| formula | space group | case | theory | remark | substitution energy [eV] |
|---|---|---|---|---|---|
| Sr2CuO3 | Immm | bromine dopant on an oxygen site (next to 1 Cu), 1/15 substitution | HSE | doubtful: the run may have ended in a false, metastable or unconverged electronic or spin state | 2.37 |
| GeCu2O4 | C2/c | iron dopant on a copper site, 1/8 substitution | r2SCAN+rVV10 | doubtful: it includes the strain energy of another functional's geometry | -1.26 |
| Ga4Al3As4Sb3 | P1 | tin dopant on an arsenic site (site 3 of 4), 1/8 substitution | PBEsol+D3 | doubtful: it includes the strain energy of another functional's geometry | 1.32 |
| Ir5ZnAl4 | P4/mmm | gallium dopant on an aluminum site (8-fold site), 1/16 substitution | r²SCAN | - | 1.24 |
| stannite-type Cu2HgSnSe4 | - | magnesium dopant on a tin site, 1/4 substitution | HSE | doubtful: it includes the strain energy of another functional's geometry | -0.14 |
| beta-KSiH3 | - | gallium dopant on a silicon site, 1/8 substitution | HSE | - | 0.78 |
| ScNb2Al | P4/mmm | magnesium dopant on a scandium site, 1/8 substitution | HSE | - | 0.69 |
| SbTeBr | P3m1 | S substituting for Te, 1 in 9 | HSE06+D3(BJ) | doubtful: it includes the strain energy of another functional's geometry | -0.10 |
| ZrTaIr2 | P4/mmm | Co substituting for Ir, 1 in 16 | vdW-DF2 | doubtful: it includes the strain energy of another functional's geometry | 1.07 |
| BaCaZnSb2 | Cmc21 | Bi substituting for Sb (8-fold site), 1 in 12 | GGA-PBEsol | - | 0.38 |
| Be2HgZn3Te6 | Cm | sulfur dopant on a tellurium site (site 6 of 6), 1/18 substitution | GGA-PBEsol | - | -0.59 |
| Ge2BiInTe5 | P3m1 | silicon dopant on an indium site, 1/4 substitution | MACE-MPA-0 (machine-learned potential) | doubtful: it includes the strain energy of another functional's geometry | 0.95 |